DFT results

Q: What does r²SCAN give for tetragonal Ag4NiMg5 (P4/mmm)?
A: The nearest neighbours (Mg–Ni) is 2.68 Å and the nearest neighbours (Mg–Ag) is 2.84 Å.

Task: estimate the r2SCAN+U+rVV10 result for monoclinic Fe2MnI8 (C2/m).
Answer: nearest neighbours (Fe–I) 2.50 Å and nearest neighbours (Mn–I) 2.90 Å

Q: What does r²SCAN give for tetragonal Zr5H8 (I4/m)?
A: The nearest neighbours (Zr–H) is 2.07 Å.

Q: What does r2SCAN+U give for NiCoO3 (P-1)?
A: The nearest neighbours (Co–O) is 1.82 Å and the nearest neighbours (Ni–O) is 1.97 Å.

Q: What does r2SCAN+rVV10 give for rhombohedral UPbCa2S6 (R3)?
A: The nearest neighbours (U–S) is 2.55 Å, the nearest neighbours (Ca–S) is 2.77 Å and the nearest neighbours (Pb–S) is 2.82 Å.

Task: estimate the r2SCAN+rVV10 result for monoclinic C7H2F4N2O (P2_1/c).
Answer: nearest neighbours (H–N) 1.03 Å, nearest neighbours (C–O) 1.25 Å, nearest neighbours (C–F) 1.33 Å and nearest neighbours (C–C) 1.38 Å

Q: What does r²SCAN give for tetragonal Ga10PdBa2 (I4/mmm)?
A: The nearest neighbours (Ga–Ga) is 2.60 Å, the nearest neighbours (Pd–Ga) is 2.61 Å and the nearest neighbours (Ba–Ga) is 3.41 Å.

Task: estimate the r²SCAN result for monoclinic NbAcNaN3 (C2/c).
Answer: nearest neighbours (Nb–N) 1.98 Å, nearest neighbours (Na–N) 2.35 Å and nearest neighbours (Ac–N) 2.76 Å

Q: What does r²SCAN give for tetragonal Ag5Cu2 (I4/mmm)?
A: The nearest neighbours (Cu–Cu) is 2.46 Å, the nearest neighbours (Cu–Ag) is 2.69 Å and the nearest neighbours (Ag–Ag) is 2.87 Å.

Task: estimate the r2SCAN+rVV10 result for monoclinic LaBaI4 (C2/c).
Answer: nearest neighbours (La–I) 3.34 Å and nearest neighbours (Ba–I) 3.49 Å

Q: What does r²SCAN give for BaLaAu10 (Pmmm)?
A: The nearest neighbours (Au–Au) is 2.80 Å, the nearest neighbours (La–Au) is 3.21 Å and the nearest neighbours (Ba–Au) is 3.34 Å.

Task: estimate the r²SCAN result for tetragonal RuRh3Sr8O16 (I-4).
Answer: nearest neighbours (Ru–O) 1.92 Å, nearest neighbours (Rh–O) 1.96 Å and nearest neighbours (Sr–O) 2.45 Å

Task: estimate the r2SCAN+rVV10 result for monoclinic Bi4Zn2Ca3 (C2/m).
Answer: nearest neighbours (Zn–Bi) 2.82 Å and nearest neighbours (Ca–Bi) 3.12 Å

Q: What does r²SCAN give for CaMnPa2O8 (Cmmm)?
A: The nearest neighbours (Mn–O) is 1.93 Å, the nearest neighbours (Pa–O) is 2.11 Å and the nearest neighbours (Ca–O) is 2.19 Å.

Q: What does r²SCAN give for monoclinic KCs5F6 (C2/m)?
A: The nearest neighbours (K–F) is 2.77 Å and the nearest neighbours (Cs–F) is 2.94 Å.

Task: estimate the r²SCAN result for hexagonal In4Mg7 (P-6m2).
Answer: nearest neighbours (Mg–In) 2.88 Å

Task: estimate the r²SCAN result for Sc3IrPd2Al3 (P-62m).
Answer: nearest neighbours (Pd–Al) 2.59 Å, nearest neighbours (Ir–Al) 2.60 Å and nearest neighbours (Sc–Ir) 2.72 Å

Q: What does r2SCAN+U+rVV10 give for trigonal VInKCl6 (P-31c)?
A: The nearest neighbours (V–Cl) is 2.49 Å, the nearest neighbours (In–Cl) is 2.53 Å and the nearest neighbours (K–Cl) is 3.07 Å.

Task: estimate the r²SCAN result for hexagonal CrSc6Sb2 (P-62m).
Answer: nearest neighbours (Sc–Cr) 2.74 Å and nearest neighbours (Sc–Sb) 2.97 Å

Q: What does r²SCAN give for CaCo12B6 (R-3m)?
A: The nearest neighbours (Co–B) is 2.02 Å and the nearest neighbours (Ca–B) is 3.01 Å.

Task: estimate the r²SCAN result for tetragonal PdIrMg2 (P4/mmm).
Answer: nearest neighbours (Mg–Ir) 2.70 Å and nearest neighbours (Mg–Pd) 2.70 Å

Q: What does r²SCAN give for Sc3AlO6 (Cmc21)?
A: The nearest neighbours (Al–O) is 1.75 Å and the nearest neighbours (Sc–O) is 2.04 Å.

Q: What does r2SCAN+rVV10 give for Au3Bi5Sb (P31m)?
A: The nearest neighbours (Au–Sb) is 2.76 Å and the nearest neighbours (Au–Bi) is 2.85 Å.

Task: estimate the r2SCAN+rVV10 result for trigonal SrTlRbCl6 (P-31c).
Answer: nearest neighbours (Tl–Cl) 2.61 Å, nearest neighbours (Sr–Cl) 2.89 Å and nearest neighbours (Rb–Cl) 3.23 Å

Q: What does r²SCAN give for tetragonal Ga12ScY3 (P4/mmm)?
A: The nearest neighbours (Ga–Ga) is 2.89 Å, the nearest neighbours (Sc–Ga) is 2.89 Å and the nearest neighbours (Y–Ga) is 2.97 Å.

Q: What does r²SCAN give for rhombohedral InTi2C (R3m)?
A: The nearest neighbours (Ti–C) is 2.11 Å and the nearest neighbours (Ti–In) is 3.03 Å.

Task: estimate the r²SCAN result for tetragonal ZnNi2La2 (P4/mbm).
Answer: nearest neighbours (Ni–Ni) 2.47 Å, nearest neighbours (La–Ni) 2.85 Å and nearest neighbours (Ni–Zn) 2.95 Å

Task: estimate the r²SCAN result for SrMg2CrH8 (P-3m1).
Answer: nearest neighbours (Cr–H) 1.67 Å, nearest neighbours (Mg–H) 1.90 Å and nearest neighbours (Sr–H) 2.68 Å

Q: What does r²SCAN give for tetragonal RhLiP (P4/nmm)?
A: The nearest neighbours (Rh–P) is 2.36 Å and the nearest neighbours (Li–P) is 2.53 Å.

Task: estimate the r2SCAN+rVV10 result for rhombohedral Pb2NaKCl6 (R3).
Answer: nearest neighbours (Na–Cl) 2.79 Å, nearest neighbours (Pb–Cl) 2.87 Å and nearest neighbours (K–Cl) 3.01 Å

Task: estimate the r2SCAN+rVV10 result for hexagonal Au2LaBaSb2 (P6_3/mmc).
Answer: nearest neighbours (Au–Sb) 2.76 Å, nearest neighbours (La–Au) 3.19 Å and nearest neighbours (Ba–Sb) 3.53 Å

Task: estimate the r2SCAN+rVV10 result for KNaAuSb (Amm2).
Answer: nearest neighbours (Au–Sb) 2.66 Å, nearest neighbours (K–Sb) 3.36 Å and nearest neighbours (Na–Sb) 3.37 Å